formula & system & theory & remark & result \\
\hline
β-Si$_3$N$_4$(0001) covered with Cl (6.0 nm⁻²) and NH (6.0 nm⁻²) & butanethiol adsorbed, cell footprint 1.50 nm² & transition-state theory on optB88-vdW//r²SCAN+rVV10 & not checked against measurements & log10(k$_{des}$/s⁻¹) for molecular desorption at 150 °C 11.9; log10(k$_{des}$/s⁻¹) for molecular desorption at 250 °C 12.8 \\
bare ruthenium(0001) & tetrakis(dimethylamido)titanium adsorbed on a full inhibitor layer of (dimethylamino)trimethylsilane (bound by SiMe3(NMe2) → SiC5H14N* + ½ H2; 1.9 per nm²), cell footprint 1.57 nm² & transition-state theory on optB88-vdW//r²SCAN+rVV10 & not checked against measurements; with estimated vibrations & log10(k$_{des}$/s⁻¹) for molecular desorption at 150 °C 10.1; log10(k$_{des}$/s⁻¹) for molecular desorption at 250 °C 11.8; log10(k$_{des}$/s⁻¹) for molecular desorption at 350 °C 12.9 \\